Calculated properties

Crystal & Case & Functional & Remark & Charge state with the lowest formation energy at every Fermi level in the GaN gap [e] \\
\hline
N vacancy with added O near the interface of Si$_3$N$_4$ on the polar faces of GaN & depth 3.9 Å in the GaN, Ga-polar (0001) face against Si$_3$N$_4$, interface 1 & r2SCAN meta-GGA & one site in one model; shallow levels aren't counted & 1 \\